DFT results

[r2SCAN meta-GGA] LiGaGe (P6_3mc, hexagonal): occupation n_4p per Ge atom = 3.1, occupied Ge 4p band centre relative to EF = -3.83 eV
[r2SCAN meta-GGA] Ti6MnSe2 (P-62m, hexagonal): occupation n_3d per Ti atom = 3.0, occupied Ti 3d band centre relative to EF = -1.63 eV, occupation n_3d per Mn atom = 5.9, occupied Mn 3d band centre relative to EF = -2.23 eV, occupation n_4p per Se atom = 4.5, occupied Se 4p band centre relative to EF = -5.88 eV
[r2SCAN+rVV10] GaCrTe3 (Pnma, orthorhombic): occupation n_4s per Ga atom = 1.1, band center ε_4s − E_VBM of occupied Ga states = -7.36 eV, occupation n_4p per Ga atom = 1.9, occupation n_3d per Cr atom = 4.8, band center ε_3d − E_VBM of occupied Cr states = -2.28 eV, occupation n_5s per Te atom = 1.7
[r2SCAN+rVV10] C26H19N3O6 (C2, monoclinic): occupation n_2p per C atom = 2.7, band center ε_2p − E_VBM of occupied C states = -4.90 eV, occupation n_1s per H atom = 0.7, band center ε_1s − E_VBM of occupied H states = -5.84 eV, occupation n_2p per O atom = 4.7, band center ε_2p − E_VBM of occupied O states = -3.43 eV